DFT results

RPBE//rev-vdW-DF2 gives the reaction HCOOH* → HCO* + OH* on Ru(0001) precovered with 1.9 (MeCp) per nm² (A = 1.59 nm²) a barrier height from the adsorbed reactant to the transition state of 0.52 eV.
RPBE//rev-vdW-DF2 gives the reaction (CH3)2NNH2* → N(CH3)2* + NH2* on Ir(111) precovered with 3.1 acac per nm² (1.61 nm² cell, acac: acetylacetonate) (remark: the layer has a lower arrangement that the search missed; the layer rearranges into a higher form than its reference, and a lower one may exist; the search may have missed a lower arrangement of the layer; the reactant is unbound in this method, so this means little) a barrier height from the adsorbed reactant to the transition state of 2.18 eV.
optB88-vdW//rev-vdW-DF2 predicts that (CH3)3CNH2* → CH3C(CH2)(CH3)NH2* + H* on Rh(111) precovered with 7.9 CO/nm² (A = 1.01 nm²) (remark: the same calculation in rev-vdW-DF2 missed its lab check on clean surfaces' barriers) has a barrier height from the adsorbed reactant to the transition state of 0.80 eV and a TS energy shift, covered minus clean surface, gas-referenced of -0.31 eV.
optB88-vdW//rev-vdW-DF2 predicts that H2O* → OH* + H* on acac-precovered Mo(110) (2.3 acac/nm²) (1.75 nm² cell, acac: acetylacetonate) (remark: the same calculation in rev-vdW-DF2 missed its lab check on clean surfaces' barriers; the layer has a lower arrangement that the search missed; the barrier may be too high, as the path starts above the reactants' lowest state) has a barrier height from the adsorbed reactant to the transition state of 0.86 eV.